Calculated properties

We ran ωB97M-V//ωB97X-D3(BJ) on gaseous BH(OiPr) (name: hydrido(isopropoxo)boron) (remark: not checked against measurements) and found that its vertical ionization energy is 7.58 eV, its adiabatic ionization energy is 5.86 eV, its adiabatic electron affinity is 0.16 eV and its anion vertical detachment energy is 0.47 eV.
We ran r2SCAN-D4//ωB97X-D3(BJ) on the product complex of the gas-phase silylation Rh(hfac)(CO)2 + SiH4 → Rh(SiH3)(CO)2 + Hhfac (singlet; Hhfac: hexafluoroacetylacetone (enol), hfac: hexafluoroacetylacetonate) (remark: not checked against measurements) and found that its enthalpy at 298 K relative to the separated reactants is 30.7 kJ/mol.